Fe3PtAs8 (space group P2/m); r2SCAN meta-GGA; states at the Fermi level 0.18 per eV per atom
HfNi5P (space group P4/mmm); r2SCAN meta-GGA; shear modulus 67.1 GPa; Young's modulus 181 GPa; Poisson ratio 0.35; density 9.74 g/cm³; hydrostatic bulk modulus 198 GPa; universal anisotropy index 0.23
K2Mg(SO4)2·6H2O (space group P21/c); r2SCAN meta-GGA; elastic constant (C44) 10.2 GPa; elastic constant (C55) 16.2 GPa; elastic constant (C66) 9.4 GPa; elastic constant (C15) -3.6 GPa; elastic constant (C25) 0.6 GPa; elastic constant (C35) -0.2 GPa
InCl<sub>2</sub>F (space group Immm); r²SCAN+rVV10 shifted to the HSE06 gap; refractive index at long wavelengths 1.75; electronic permittivity 3.05; refractive index at 589 nm 1.77; birefringence at long wavelengths 0.176; birefringence at 589 nm 0.191; Abbe number 39
VWCrMn intermetallic (space group F-43m); r2SCAN meta-GGA; elastic constant (C11) 427 GPa; elastic constant (C12) 78.6 GPa; elastic constant (C44) 108 GPa
Pd2Cu2Ag7 (space group C2/m); r2SCAN meta-GGA; interband ε2 (3 eV) 8.2; interband ε2 (5 eV) 3.8
Na<sub>3</sub>Bi intermetallic (space group Fm-3m); r²SCAN+rVV10; electrons per atom (filled shells, Bi 6s) 1.8; band centre from the valence band top (filled shells, Bi 6s) -9.70 eV; electrons per atom (filled shells, Bi 6p) 4.7; band centre from the valence band top (filled shells, Bi 6p) -1.11 eV
potassium manganese protactinium selenide (KMnPaSe<sub>4</sub>) (space group P2<sub>1</sub>/m); r²SCAN+rVV10; volume 27.6 Å³/atom